Q: What does ωB97M-V/SMD//B3LYP-D4 give for the aqueous cleavage of the Ti-O bond of Ti(OH)2F-OTi(OH)3 (a cluster model of TiO2) by acid hydrolysis with H3O⁺ (3 further explicit waters, etchant at 1 mol/L, hydrolysis) (remark: this method missed its lab check; the change with temperature is unreliable; the metal has fewer neighbors than in many solids, so may react far more easily than its film; the metal may hold too few waters; ωB97M-V's barriers on metals are below measured ones; forms with a further bridge, which can be much lower, were left out)?
A: The Gibbs energy barrier at 160 °C (largest rise from the reactants or any minimum reached first) is 48.0 kJ/mol and the log10 of the Eyring rate per bond in s⁻¹ (160 °C, 1 mol/L of etchant) is 7.2.